Relaxed structures from a DFT study of the gas-phase ligand exchange WBr5 + Al(CH3)2Cl → WBr4Cl + Al(CH3)2Br

They can include metastable forms and fragments. Learned potentials proposed many of the starting structures.

The products' complex (1 Al, 5 Br, 2 C, 1 Cl, 6 H and 1 W atoms, doublet), relaxed in ωB97X-D3(BJ):
16
pbc="F F F"
W 0.082 -0.146 2.56
Br 0.659 -1.729 0.529
Br 0.776 -1.865 4.078
Br -0.633 1.651 0.765
Br -2.153 -0.985 2.26
Br -0.475 1.395 4.308
Al -0.027 0.061 -1.003
C -1.683 -0.515 -1.833
H -2.145 0.301 -2.415
H -2.416 -0.843 -1.078
H -1.515 -1.358 -2.524
C 1.593 0.735 -1.83
H 2.356 0.979 -1.073
H 1.396 1.652 -2.413
H 2.031 -0.006 -2.52
Cl 2.153 0.674 2.189

An intermediate (1 Al, 5 Br, 2 C, 1 Cl, 6 H and 1 W atoms, doublet), relaxed in ωB97X-D3(BJ):
16
pbc="F F F"
W 0.881 -2.352 0.302
Br 1.2 -4.239 -1.132
Br 2.958 -1.272 -0.256
Br -0.071 -0.952 -1.72
Br -1.442 -2.787 0.759
Br 1.716 -3.473 2.248
Al -0.336 0.894 -0.119
C -2.239 1.128 0.167
H -2.735 0.174 0.41
H -2.731 1.54 -0.731
H -2.435 1.827 0.999
C 0.984 2.238 -0.579
H 1.045 3.019 0.198
H 0.73 2.739 -1.529
H 1.989 1.801 -0.691
Cl 0.486 -0.285 1.673
